DFT results

We ran DFT-r2SCAN on GeW5 [Cmmm] and found that its formation energy is 0.22 eV atom⁻¹. When MnNa2O4Rb [I-4] is calculated with DD-r2SCANH, the net magnetization is 0.25 Bohr magnetons per atom. We ran DFT-PBEsol on AsAu3O6 [Cmmm] and found that its density of electronic states g(E) within roughly 0.2 eV on either side of the Fermi level is 0.474 states/eV per atom. When HfAl3C3Si [R3m] is calculated with DFT-HSE06, the density of electronic states g(E) within roughly 0.2 eV on either side of the Fermi level is 0.385 states/eV per atom.